With r²SCAN, we obtain for tetragonal zircon bismuth vanadate [I4_1/amd] an electronic dielectric permittivity εel (r2SCAN meta-GGA) of 5.35.
Calculations on magnesium germanium nitride (MgGeN2) [I-42d] with r²SCAN yield an electronic dielectric permittivity εel (r2SCAN meta-GGA) of 4.71.
Calculations on BaPbSn2O6 [R3] with r²SCAN yield an electronic dielectric permittivity εel (r2SCAN meta-GGA) of 4.86.
Calculations on LiHfRhSn [F-43m] with r²SCAN yield an electronic dielectric permittivity εel (r2SCAN meta-GGA) of 16.00.
With r²SCAN, we obtain for ZnBeS2 [P-4m2] an electronic dielectric permittivity εel (r2SCAN meta-GGA) of 5.21.
Calculations on sillimanite (Al2SiO5) [Pnma] with r²SCAN yield an electronic dielectric permittivity εel (r2SCAN meta-GGA) of 2.74.
With r²SCAN, we obtain for Cs2MnAl(CN)6 [Fm-3m] an electronic dielectric permittivity εel (r2SCAN meta-GGA) of 3.56.
Calculations on layered lithium cobalt oxide with r²SCAN yield an electronic dielectric permittivity εel (r2SCAN meta-GGA) of 6.00.
With r²SCAN, we obtain for NaLuO2 [R-3m] an electronic dielectric permittivity εel (r2SCAN meta-GGA) of 3.42.
Calculations on AgMgBe2AlTe5 [C2] with r²SCAN yield an electronic dielectric permittivity εel (r2SCAN meta-GGA) of 6.81.
Calculations on InO [I4/mmm] with r²SCAN yield an electronic dielectric permittivity εel (r2SCAN meta-GGA) of 5.18.
With r²SCAN, we obtain for TbInF4 [Cm] an electronic dielectric permittivity εel (r2SCAN meta-GGA) of 3.24.
Calculations on LiAgBeSiTe4 [I-4] with r²SCAN yield an electronic dielectric permittivity εel (r2SCAN meta-GGA) of 7.64.
With r²SCAN, we obtain for AlRhO3 [R3c] an electronic dielectric permittivity εel (r2SCAN meta-GGA) of 6.96.
With r²SCAN, we obtain for ZrSn3O8 [Pmmm] an electronic dielectric permittivity εel (r2SCAN meta-GGA) of 4.22.
Calculations on RbCuTeS3 [Pmn21] with r²SCAN yield an electronic dielectric permittivity εel (r2SCAN meta-GGA) of 6.04.
With r²SCAN, we obtain for chalcopyrite magnesium silicon nitride [I-42d] an electronic dielectric permittivity εel (r2SCAN meta-GGA) of 4.16.
Calculations on Cs3AgAl4O8 [P-1] with r²SCAN yield an electronic dielectric permittivity εel (r2SCAN meta-GGA) of 2.76.
Calculations on α-boron suboxide with r²SCAN yield an electronic dielectric permittivity εel (r2SCAN meta-GGA) of 5.59.
With r²SCAN, we obtain for NiAs-type magnesium selenide [P6_3/mmc] an electronic dielectric permittivity εel (r2SCAN meta-GGA) of 5.82. As measured, MgSe (rock-salt, Fm-3m) has an electronic permittivity of 5.95.
Calculations on Mg4BeSi10O25 [P2/c] with r²SCAN yield an electronic dielectric permittivity εel (r2SCAN meta-GGA) of 2.46.
With r²SCAN, we obtain for PoO(SeO3) [Pmc2_1] an electronic dielectric permittivity εel (r2SCAN meta-GGA) of 4.95.
Calculations on LaMg2NbN4 [Pmn2_1] with r²SCAN yield an electronic dielectric permittivity εel (r2SCAN meta-GGA) of 5.67.
Calculations on CaNiCo2O6 [Cmcm] with r²SCAN yield an electronic dielectric permittivity εel (r2SCAN meta-GGA) of 7.29.